Compound	Space group	Case	Theory	Remark	Result
Ge₉Si	I4̄	P substitutional on Si, 1/4 substitution	DFT (r2SCAN)	-	unit-cell edge length a 8.955 angstrom; c-axis lattice parameter 5.666 angstrom; average distance from the dopant site to its 4 nearest neighbors 2.422 angstrom; atomic volume change ΔΩ/Ω_0 1.043 %
K2Ag2GeSe4	Fddd	-	DFT (r2SCAN)	-	cell volume per atom 28.1 Å^3/atom
HgHI	P1	freestanding sheet, thickness 1 layer	HSEsol	-	effective mass of electrons 0.29 m₀
AuCoS₂	R3̄m	-	DFT (PBEsol)	-	unit-cell edge length a 3.318 angstrom; c-axis lattice parameter 20.65 angstrom; volumetric mass density 8.100 g/cc; average nearest-neighbor distance ⟨d_NN⟩ 2.244 angstrom; minimum interatomic distance 2.217 angstrom
(112̄0)-oriented Co₅Cu surface	P6̄m2	4.9 Å thick film	HISS	doubtful: the run may have ended in a false, metastable or unconverged electronic or spin state	work function Φ 4.28 eV
SrIr2Ge2	I4/mmm	(100) surface, 4.2 Å film	DFT (r2SCAN)	-	work function Φ 4.16 eV
(1 1 0)-oriented V₃W₂Al surface	P4/mmm	8.8 Å thick film	HISS	-	theoretical bandgap energy 0.00 eV
Al2Se5	C2/m	-	rVV10	-	hole eff. mass (directional harmonic avg.) 0.816 m₀; shear modulus (VRH average) 13.73 GPa; E_VRH 34.41 GPa; Poisson's ratio from the Hill-averaged bulk and shear moduli 0.253
LaRhNiSnSb	P4/nmm	-	DFT (PBEsol)	-	N(E) within ~0.4 eV of E_F 0.582 states/eV per atom
Mg3Ge2	P43212	-	DFT-LDA	doubtful: it includes the strain energy of another functional's geometry	E_form -0.17 eV atom⁻¹
ZnBi₂F₁₂	P1̄	freestanding sheet, thickness 1 layer	r2SCAN+D3(BJ)	-	theoretical bandgap energy 3.08 eV
SrSnO₃	Imma	S substitutional on O (3-fold site), 2.78% S substitution	hybrid DFT (HSE06)	-	unit-cell edge length a 5.713 angstrom; b-axis length 8.196 angstrom; c-axis lattice parameter 5.758 angstrom; average distance from the dopant site to its 2 nearest neighbors 2.358 angstrom; atomic volume change ΔΩ/Ω_0 2.147 %
6R-TaS₂	-	Mn substitutional on Ta (site 1 of 2), 1/8 substitution	rVV10	doubtful	electron spin polarization in an energy window around E_F -11.06 %; cell spin magnetic moment 2.15 μ_B
Co4Zn	I4/m	-	hybrid DFT (HSE06)	-	N(E) within ~0.2 eV of E_F 0.395 states/eV per atom; electron spin polarization in an energy window around E_F -45.86 %; largest single-site spin moment (m_max) 1.955 μ_B
CsAcS₂	R3̄m	-	DD-r2SCANH	-	theoretical width of the largest electronic gap close to E_F 4.521 eV; theoretical E_gap (HOMO-LUMO) 4.521 eV
Cd₈S₆SeTe	R3m	neutral S vacancy (site 6 of 6), 48-atom host supercell	hybrid DFT (HSE06)	-	theoretical width of the largest electronic gap close to E_F 0.784 eV; theoretical E_gap (HOMO-LUMO) 0.784 eV